Computed values

## In<sub>2</sub>Al<sub>4</sub>P<sub>3</sub>As<sub>3</sub> (P3m1)
LDA results
hole effective mass (harmonic mean over directions): 0.208 m_0